DFT results

1. GaGeSb [R3̄m, no. 166]: r2SCAN+rVV10 electrons per atom (filled shells, Ge 4p) 2.6, band centre from the Fermi level (filled shells, Ge 4p) -3.90 eV, electrons per atom (filled shells, Sb 5s) 1.4, band centre from the Fermi level (filled shells, Sb 5s) -9.76 eV, electrons per atom (filled shells, Sb 5p) 3.3, band centre from the Fermi level (filled shells, Sb 5p) -3.16 eV